Calculated properties

CaZn in No. 221
functional: PET-OMAD-S (machine-learned potential)
GH: 24.93 GPa
Hill-averaged Young's modulus: 61.17 GPa
C11: 60.60 GPa
C12: 25.66 GPa
C44: 31.64 GPa
VRH Poisson's ratio: 0.227

Ba2Ag2ZnO2Te2 in I4/mmm
functional: GGA-PBEsol
GH: 29.57 GPa
Hill-averaged Young's modulus: 76.72 GPa
C11: 107.0 GPa
C12: 67.55 GPa
C13: 44.92 GPa
C33: 68.08 GPa

FePt6Pd in I4/mmm
functional: MACE-MPA-0 (machine-learned potential)
GH: 76.57 GPa
Hill-averaged Young's modulus: 207.3 GPa
maximum zone-centre phonon frequency ω_max of the modelled cell: 208.5 cm⁻¹
VRH Poisson's ratio: 0.353
vL (polycrystal): 4.321 km/s
polycrystalline shear wave velocity: 2.057 km/s

CsKMgPb in No. 38
functional: r2SCAN meta-GGA
GH: 5.07 GPa
Hill-averaged Young's modulus: 13.25 GPa
relative energy E_rel (reference: P21/m structure): 13.72 meV/atom
VRH Poisson's ratio: 0.308
vL (polycrystal): 2.216 km/s
polycrystalline shear wave velocity: 1.168 km/s

CaBi2O6 in P-31m
functional: MACE-MPA-0 (machine-learned potential)
GH: 35.75 GPa
Hill-averaged Young's modulus: 93.41 GPa
C11: 180.1 GPa
C12: 102.0 GPa
C13: 45.67 GPa
C33: 76.98 GPa

CoCu2Al2 in Imm2
functional: PET-OMat-S (machine-learned potential)
GH: 60.01 GPa
Hill-averaged Young's modulus: 155.8 GPa
VRH Poisson's ratio: 0.298
vL (polycrystal): 5.763 km/s
polycrystalline shear wave velocity: 3.090 km/s
ΘD (elastic): 440.5 K

CaYSe2 in Fd-3m
functional: PET-OMat-S (machine-learned potential)
GH: 34.58 GPa
Hill-averaged Young's modulus: 86.70 GPa
maximum zone-centre phonon frequency ω_max of the modelled cell: 205.8 cm⁻¹
energy per atom referenced to the P4/mmm atomic arrangement: -3.665 meV/atom
VRH Poisson's ratio: 0.254
vL (polycrystal): 4.688 km/s

LaZnP in No. 194
functional: PET-OMAD-S (machine-learned potential)
GH: 56.16 GPa
Hill-averaged Young's modulus: 137.9 GPa
C11: 161.7 GPa
C12: 46.17 GPa
C13: 58.00 GPa
C33: 116.9 GPa

Zr5In in Cmmm
functional: MACE-MPA-0 (machine-learned potential)
GH: 32.67 GPa
Hill-averaged Young's modulus: 87.58 GPa
VRH Poisson's ratio: 0.341
vL (polycrystal): 4.395 km/s
polycrystalline shear wave velocity: 2.162 km/s
ΘD (elastic): 255.6 K

FePd3Ni4 in No. 71
functional: EAM (force field)
GH: 49.90 GPa
Hill-averaged Young's modulus: 135.0 GPa
VRH Poisson's ratio: 0.353
vL (polycrystal): 4.689 km/s
polycrystalline shear wave velocity: 2.235 km/s
ΘD (elastic): 321.0 K

Ba2SbBr in No. 166, same cell size and shape as Ba2BiBr
functional: SevenNet-l3i5 (machine-learned potential)
GH: 4.54 GPa
Hill-averaged Young's modulus: 11.84 GPa
C11: 39.60 GPa
C12: 16.72 GPa
C13: 12.71 GPa
C33: 6.09 GPa

SrCa3Ir2Ag2N2 in No. 69
functional: SevenNet-0 (machine-learned potential)
GH: 22.53 GPa
Hill-averaged Young's modulus: 59.90 GPa
VRH Poisson's ratio: 0.329
vL (polycrystal): 3.662 km/s
polycrystalline shear wave velocity: 1.848 km/s
ΘD (elastic): 223.4 K

Cd3Zn2Se2Te3 in No. 160
functional: Stillinger-Weber (force field)
GH: 23.90 GPa
Hill-averaged Young's modulus: 61.93 GPa
C11: 83.49 GPa
C12: 34.06 GPa
C13: 32.57 GPa
C33: 89.85 GPa

Ag2HfSSe2 in No. 12
functional: MACE-MPA-0 (machine-learned potential)
GH: 11.88 GPa
Hill-averaged Young's modulus: 31.48 GPa
VRH Poisson's ratio: 0.325
vL (polycrystal): 2.629 km/s
polycrystalline shear wave velocity: 1.338 km/s
ΘD (elastic): 154.0 K

W3Ru3AgAl in No. 25
functional: PET-MAD-S 1.6 (machine-learned potential)
remark: doubtful: the cell is unstable against strain in DFT
GH: 86.88 GPa
Hill-averaged Young's modulus: 229.9 GPa
VRH Poisson's ratio: 0.323
vL (polycrystal): 4.927 km/s
polycrystalline shear wave velocity: 2.518 km/s
ΘD (elastic): 340.6 K

TaTi2SiC4 in No. 156
functional: PET-OMat-S (machine-learned potential)
GH: 65.56 GPa
Hill-averaged Young's modulus: 175.0 GPa
C11: 277.0 GPa
C12: 124.7 GPa
C13: 141.1 GPa
C33: 225.4 GPa

LuFeSi in No. 63
functional: PET-OMat-S (machine-learned potential)
GH: 60.04 GPa
Hill-averaged Young's modulus: 153.6 GPa
relative energy E_rel (reference: Pnma structure): 42.51 meV/atom
VRH Poisson's ratio: 0.279
vL (polycrystal): 4.711 km/s
polycrystalline shear wave velocity: 2.609 km/s

Ir7Ni3 in No. 12
functional: SevenNet-0 (machine-learned potential)
GH: 75.19 GPa
Hill-averaged Young's modulus: 208.4 GPa
VRH Poisson's ratio: 0.386
vL (polycrystal): 4.662 km/s
polycrystalline shear wave velocity: 2.007 km/s
ΘD (elastic): 283.3 K

Cs2CdPH in No. 11
functional: PET-OMat-S (machine-learned potential)
GH: 7.36 GPa
Hill-averaged Young's modulus: 18.83 GPa
VRH Poisson's ratio: 0.280
vL (polycrystal): 2.464 km/s
polycrystalline shear wave velocity: 1.362 km/s
ΘD (elastic): 139.0 K

CoNi2In3 in No. 164
functional: PET-OMat-S (machine-learned potential)
GH: 35.15 GPa
Hill-averaged Young's modulus: 95.57 GPa
C11: 179.7 GPa
C12: 87.12 GPa
C13: 72.79 GPa
C33: 194.2 GPa

MnRhIr6 in Fmmm
functional: MACE-MPA-0 (machine-learned potential)
GH: 185.0 GPa
Hill-averaged Young's modulus: 469.2 GPa
VRH Poisson's ratio: 0.268
vL (polycrystal): 5.516 km/s
polycrystalline shear wave velocity: 3.106 km/s
ΘD (elastic): 425.0 K

Cs4Cu2PBi in Amm2
functional: MACE-MPA-0 (machine-learned potential)
GH: 5.77 GPa
Hill-averaged Young's modulus: 15.34 GPa
VRH Poisson's ratio: 0.329
vL (polycrystal): 2.161 km/s
polycrystalline shear wave velocity: 1.092 km/s
ΘD (elastic): 107.9 K

FeCo2Ni in I-4m2
functional: MEAM (force field)
GH: 81.02 GPa
Hill-averaged Young's modulus: 215.0 GPa
C11: 276.8 GPa
C12: 184.2 GPa
C13: 164.8 GPa
C33: 280.9 GPa

Ti2FeCo9 in P4/mmm
functional: PET-OMat-S (machine-learned potential)
GH: 77.62 GPa
Hill-averaged Young's modulus: 199.4 GPa
C11: 212.1 GPa
C12: 130.1 GPa
C13: 126.2 GPa
C33: 199.9 GPa

CsMg4SbAs2 in No. 123
functional: MACE-MPA-0+D3(BJ) (machine-learned potential)
GH: 16.35 GPa
Hill-averaged Young's modulus: 40.87 GPa
C11: 62.78 GPa
C12: 19.51 GPa
C13: 13.31 GPa
C33: 37.07 GPa

Mg2Pb3S3Se2 in No. 166
functional: PET-OMat-S (machine-learned potential)
GH: 30.41 GPa
Hill-averaged Young's modulus: 77.12 GPa
C11: 87.19 GPa
C12: 36.14 GPa
C13: 38.29 GPa
C33: 99.95 GPa

UCr4C4 in I4/m
functional: SevenNet-l3i5 (machine-learned potential)
GH: 61.78 GPa
Hill-averaged Young's modulus: 166.0 GPa
C11: 241.0 GPa
C12: 100.8 GPa
C13: 163.0 GPa
C33: 307.8 GPa

C4Br4S3 in No. 2, same cell size and shape as C4Cl4S3
functional: PET-MAD-S 1.6+D3(BJ) (machine-learned potential)
GH: 7.86 GPa
Hill-averaged Young's modulus: 20.68 GPa
VRH Poisson's ratio: 0.316

ZrSn2Se6 in No. 164
functional: rev-vdW-DF2
GH: 19.55 GPa
Hill-averaged Young's modulus: 48.87 GPa
C11: 103.1 GPa
C12: 25.88 GPa
C13: 13.36 GPa

Sn3Se4 in No. 12
functional: MACE-MPA-0 (machine-learned potential)
GH: 11.74 GPa
Hill-averaged Young's modulus: 31.29 GPa
VRH Poisson's ratio: 0.332
vL (polycrystal): 2.929 km/s
polycrystalline shear wave velocity: 1.468 km/s
ΘD (elastic): 159.1 K

WFeCo6 in No. 123
functional: MACE-MPA-0 (machine-learned potential)
remark: not the ground state
GH: 100.2 GPa
Hill-averaged Young's modulus: 256.2 GPa
maximum zone-centre phonon frequency ω_max of the modelled cell: 243.1 cm⁻¹
VRH Poisson's ratio: 0.279
vL (polycrystal): 5.516 km/s
polycrystalline shear wave velocity: 3.055 km/s

Mo2P3 in C2/m
functional: PET-OMat-S (machine-learned potential)
GH: 77.30 GPa
Hill-averaged Young's modulus: 174.3 GPa
VRH Poisson's ratio: 0.128
vL (polycrystal): 5.485 km/s
polycrystalline shear wave velocity: 3.583 km/s
ΘD (elastic): 466.8 K